DFT results

Task: estimate the SevenNet-l3i5 (machine-learned potential) result for ZrGeSb (space group P4/nmm) (+2% uniaxial strain along [001]).
Answer: ΔE vs. the undeformed cell 3.521 meV/atom and uniaxial tensile stress (negative in compression) 2.590 GPa

Q: What does PET-MAD-S 1.6 (machine-learned potential) give for Na1 Se1 Te1 Y1 (space group I2$_1$2$_1$2$_1$, #24) (+1.6% (001) biaxial strain, out-of-plane dimension fixed)?
A: The ΔE vs. the undeformed cell is 3.907 meV/atom and the direction-averaged in-plane stress σ$_{ip}$ (positive for tension) is 1.140 GPa.

Task: estimate the r2SCAN-L result for WMoO4 (space group Cmmm) (-2.25% uniaxial strain along [001], other dimensions held) (remark: doubtful).
Answer: ΔE vs. the undeformed cell 9.039 meV/atom

Q: What does PBEsol give for Pb5S4Te (space group R-3m) (-2% biaxial strain in the (11-20) plane)?
A: The ΔE vs. the undeformed cell is 7.381 meV/atom and the direction-averaged in-plane stress σ$_{ip}$ (positive for tension) is -2.249 GPa.

Q: What does LDA give for Hf4PtPd (space group P4/mmm) (+2.4% uniaxial strain along [001]) (remark: doubtful)?
A: The ΔE vs. the undeformed cell is 3.000 meV/atom.

Task: estimate the PBEsol result for Ga1 N1 ([11$\bar{2}$0], [1$\bar{1}$00] shear strain component = +6.75%).
Answer: ΔE vs. the undeformed cell 17.46 meV/atom and shearing stress 7.279 GPa

Q: What does PBEsol give for Ag3 Nb1 S2 Se1 Te1 (space group Cm, #8) ((001) biaxial strain, ε = -2%)?
A: The ΔE vs. the undeformed cell is 4.949 meV/atom and the direction-averaged in-plane stress σ$_{ip}$ (positive for tension) is -1.495 GPa.

Q: What does MACE-MPA-0 (machine-learned potential) give for rutile IrO$_2$ ([100], [001] shear strain component = +3.38%)?
A: The ΔE vs. the undeformed cell is 3.951 meV/atom and the shearing stress is 3.376 GPa.

Q: What does r²SCAN give for rock-salt NaBr (space group Fm$\bar{3}$m, #225) ([110], [001] shear strain component = +2.25%)?
A: The ΔE vs. the undeformed cell is 0.452 meV/atom and the shearing stress is 0.245 GPa.

Q: What does PBEsol give for ZnSnSb2 (space group I-42d) (+3.6% biaxial strain in the (001) plane)?
A: The ΔE vs. the undeformed cell is 15.46 meV/atom and the direction-averaged in-plane stress σ$_{ip}$ (positive for tension) is 2.167 GPa.

Task: estimate the PBEsol result for γ-Ge$_3$N$_4$ (space group Fd$\bar{3}$m, #227) (uniaxial strain ∥ [111]: +3%, transverse dimensions constant).
Answer: ΔE vs. the undeformed cell 14.15 meV/atom and uniaxial tensile stress (negative in compression) 14.77 GPa

Q: What does rVV10 give for rock-salt PbSe ((110) biaxial strain, ε = -1%)?
A: The ΔE vs. the undeformed cell is 1.779 meV/atom and the direction-averaged in-plane stress σ$_{ip}$ (positive for tension) is -0.952 GPa.

Task: estimate the r²SCAN result for Cl2 H1 K3 (space group P$\bar{3}$m1, #164) (uniaxial strain ∥ [11$\bar{2}$0]: +0.75%).
Answer: ΔE vs. the undeformed cell 0.100 meV/atom and uniaxial tensile stress (negative in compression) 0.150 GPa

Task: estimate the rMS-RPBEl result for Al1 As1 B5 P5 (space group Pm, #6) (uniaxial strain ∥ [010]: +2%).
Answer: ΔE vs. the undeformed cell 4.436 meV/atom and uniaxial tensile stress (negative in compression) 5.416 GPa

Q: What does PBEsol give for In2Ga3As4Sb (space group R3m) (-2% biaxial strain in the (0001) plane)?
A: The ΔE vs. the undeformed cell is 8.104 meV/atom and the direction-averaged in-plane stress σ$_{ip}$ (positive for tension) is -2.533 GPa.

Q: What does LDA give for Cd1 S4 Zn3 (space group Amm2, #38) ((001) biaxial strain, ε = -1.6%)?
A: The ΔE vs. the undeformed cell is 2.964 meV/atom and the direction-averaged in-plane stress σ$_{ip}$ (positive for tension) is -1.409 GPa.

Task: estimate the PET-OMAD-S+D3(BJ) (machine-learned potential) result for Al2 As3 Ga2 Sb1 (space group C2, #5) ((001) biaxial strain, ε = -2%).
Answer: ΔE vs. the undeformed cell 6.981 meV/atom and direction-averaged in-plane stress σ$_{ip}$ (positive for tension) -2.400 GPa

Q: What does vdW-DF3-opt2 give for Rb2Ag2SeTe (space group P-6m2) (-3% biaxial strain in the (10-10) plane, other dimensions held)?
A: The ΔE vs. the undeformed cell is 12.18 meV/atom and the direction-averaged in-plane stress σ$_{ip}$ (positive for tension) is -2.199 GPa.

Q: What does PET-OMAD-S (machine-learned potential) give for Al2 Sr1 Te4 (space group P4/nbm, #125) ((110) biaxial strain, ε = -2%)?
A: The ΔE vs. the undeformed cell is 5.243 meV/atom and the direction-averaged in-plane stress σ$_{ip}$ (positive for tension) is -1.365 GPa.

Task: estimate the PET-MAD-S 1.6 (machine-learned potential) result for Fr1 I2 K1 (space group R$\bar{3}$m, #166) ((0001) biaxial strain, ε = -3%).
Answer: ΔE vs. the undeformed cell 3.203 meV/atom and direction-averaged in-plane stress σ$_{ip}$ (positive for tension) -0.350 GPa

Q: What does MACE-MPA-0 (machine-learned potential) give for Ba2 Ca1 O3 S3 Zn3 (space group R3, #146) ((0001) biaxial strain, ε = -3%)?
A: The ΔE vs. the undeformed cell is 13.07 meV/atom and the direction-averaged in-plane stress σ$_{ip}$ (positive for tension) is -3.499 GPa.

Q: What does PBEsol give for Cd1 Hg2 Te4 Zn1 (space group P$\bar{4}$m2, #115) ((110) biaxial strain, ε = -1%)?
A: The ΔE vs. the undeformed cell is 0.810 meV/atom and the direction-averaged in-plane stress σ$_{ip}$ (positive for tension) is -0.424 GPa.

Task: estimate the EAM (force field) result for Au1 Ta1 (space group P4/nmm, #129) (uniaxial strain ∥ [100]: +2.4%, transverse dimensions constant).
Answer: ΔE vs. the undeformed cell 6.087 meV/atom and uniaxial tensile stress (negative in compression) 4.339 GPa

Q: What does PET-MAD-S 1.6 (machine-learned potential) give for chalcopyrite ZnSnN2 (space group I-42d) (-1% biaxial strain in the (001) plane)?
A: The ΔE vs. the undeformed cell is 1.400 meV/atom and the direction-averaged in-plane stress σ$_{ip}$ (positive for tension) is -1.686 GPa.

Task: estimate the r²SCAN result for C40 CrSi$_2$ (space group P6$_2$22, #180) (uniaxial strain ∥ [11$\bar{2}$0]: +1.5%).
Answer: ΔE vs. the undeformed cell 3.280 meV/atom and uniaxial tensile stress (negative in compression) 5.955 GPa

Task: estimate the PBEsol result for Hg2Mg4SeTe5 (space group P3m1) (+1.6% uniaxial strain along [11-20], other dimensions held).
Answer: ΔE vs. the undeformed cell 1.373 meV/atom and uniaxial tensile stress (negative in compression) 0.844 GPa

Q: What does SevenNet-l3i5 (machine-learned potential) give for R-Nb$_2$O$_5$ ([010], [001] shear strain component = +1.8%)?
A: The ΔE vs. the undeformed cell is 0.640 meV/atom and the shearing stress is 0.775 GPa.

Task: estimate the PET-MAD-S 1.6+D3(BJ) (machine-learned potential) result for cubic InN (uniaxial strain ∥ [111]: +2.4%).
Answer: ΔE vs. the undeformed cell 5.656 meV/atom and uniaxial tensile stress (negative in compression) 5.033 GPa

Task: estimate the r²SCAN result for Al3 As1 P2 (space group P3m1, #156) ((0001) biaxial strain, ε = +1.5%).
Answer: ΔE vs. the undeformed cell 5.610 meV/atom and direction-averaged in-plane stress σ$_{ip}$ (positive for tension) 2.768 GPa

Q: What does PBEsol give for Br1 Cl1 I1 Li3 (space group Cc, #9) ((100) biaxial strain, ε = -1.5%)?
A: The ΔE vs. the undeformed cell is 1.292 meV/atom and the direction-averaged in-plane stress σ$_{ip}$ (positive for tension) is -0.559 GPa.

Task: estimate the SevenNet-0+D3(BJ) (machine-learned potential) result for Ge1 Hf2 S4 Se2 (space group Cm, #8) (uniaxial strain ∥ [010]: -1.5%, transverse dimensions constant).
Answer: ΔE vs. the undeformed cell 1.708 meV/atom and uniaxial tensile stress (negative in compression) -1.693 GPa

Task: estimate the optPBE-vdW result for In1 Sn1 (space group P4/mmm, #123) (uniaxial strain ∥ [100]: -2%) (remark: doubtful: the k-mesh, or the interpolation on it, may be too coarse).
Answer: ΔE vs. the undeformed cell 2.377 meV/atom and uniaxial tensile stress (negative in compression) -1.331 GPa